DFT results

- calcite CaCO3 [R-3c], +0.75% shear strain between [1-100] and [0001]: r2SCAN ΔE vs. the undeformed cell 0.089 meV per atom, τ 0.270 GPa